Q: What does PBE0-D3(BJ)//ωB97X-D3(BJ) give for the gas-phase DEA process e⁻ + Sc(SH) → Sc + SH⁻ (remark: not checked against measurements; a ground state's spin is unsure)?
A: The thermochemical onset at 0 K is 1.16 eV.